First-principles data

Compound	Space group	System	Method	Remark	Result
ScFe4Ga	F-43m	Nb substituting for Sc, 1 in 4	r²SCAN	doubtful	net spin moment of the cell 33.41 μB
AgP$_2$S$_6$V	-	Sb$_{\mathrm{P}}$ in a sheet, substitution level 1/4	LDA	not the ground state	net spin moment of the cell 4 μB; largest spin moment on one atom 1.759 μB
barium tungsten oxide (Ba$_2$WO$_5$)	Pnma, orthorhombic	Sb$_{\mathrm{W}}$, substitution level 1/4	LDA	-	net spin moment of the cell 1.003 μB; largest spin moment on one atom 0.167 μB
manganese platinum oxide (MnPt$_3$O$_8$)	-	neutral Va$_{\mathrm{O}}$ (next to 3 Pt) in a sheet, simulation box of 36 atoms	r²SCAN	not the ground state	net spin moment of the cell 9 μB; largest spin moment on one atom 2.762 μB
thallium tantalum fluoride (TlTaF$_6$)	R-3, rhombohedral	Zn$_{\mathrm{Tl}}$, substitution level 1/4	GGA-PBEsol	-	net spin moment of the cell 1 μB; largest spin moment on one atom 0.454 μB
NaCr5Se8	C2/m	neutral Se interstitial, 28-atom cell	LDA	-	net spin moment of the cell 30 μB; largest spin moment on one atom 3.392 μB
AgCKO$_3$	Pcca, orthorhombic	neutral O$_{\mathrm{i}}$, simulation box of 24 atoms	r²SCAN	-	net spin moment of the cell 2 μB; largest spin moment on one atom 0.728 μB
Al$_6$AsP$_3$Sb$_2$	P3m1, trigonal	Ge$_{\mathrm{Al}}$ (site 4 of 6), substitution level 1/18	r²SCAN	doubtful	net spin moment of the cell 0.334 μB; largest spin moment on one atom 0.038 μB
CaCrF6	R-3	Bi substituting for Ca, 1 in 4	r²SCAN	-	net spin moment of the cell 9 μB; largest spin moment on one atom 1.989 μB
BMgO$_3$Rb	P2$_1$3, cubic	neutral B$_{\mathrm{i}}$, simulation box of 24 atoms	WC	-	net spin moment of the cell 1 μB; largest spin moment on one atom 0.072 μB
HgZn3S4	R3m	neutral Zn vacancy (site 6 of 6), 48-atom cell	GGA-PBEsol	doubtful: the moment doesn't fit the electron count, so bands are partly filled on this k-mesh	net spin moment of the cell 0.743 μB; largest spin moment on one atom 0.079 μB
β-HgS	-	Zr$_{\mathrm{Hg}}$, doped with 12.5% zirconium	GGA-PBEsol	doubtful	net spin moment of the cell 0.186 μB; largest spin moment on one atom 0.065 μB
magnesium cadmium telluride (MgCd$_6$Te$_7$)	Cm, monoclinic	Sb$_{\mathrm{Cd}}$ (site 3 of 3), substitution level 1/12	vdW-DF2	-	net spin moment of the cell 1 μB; largest spin moment on one atom 0.254 μB
intermetallic MnFeAl$_2$	Fm-3m, cubic	neutral Va$_{\mathrm{Al}}$, simulation box of 32 atoms	r²SCAN	doubtful	net spin moment of the cell 38.88 μB
rhombohedral BiFeO$_3$	-	Pt$_{\mathrm{Fe}}$, substitution level 1/8	r²SCAN	-	net spin moment of the cell 4 μB; largest spin moment on one atom 3.881 μB
Mn2CoAl	F-43m	Pb substituting for Al, 1 in 8	r²SCAN	doubtful: the run may have ended in a false, metastable or unconverged electronic or spin state	net spin moment of the cell 65 μB; largest spin moment on one atom 3.690 μB